{"compound": "Mg2Cd2ZnS3Se2", "space_group": "Cm", "method": "LDA", "remark": "doubtful: it includes the strain energy of another functional's geometry", "alloy formation enthalpy from the Cm parent compounds Cd4ZnS3Se2 and Mg4ZnS3Se2 [meV/atom]": 1.984}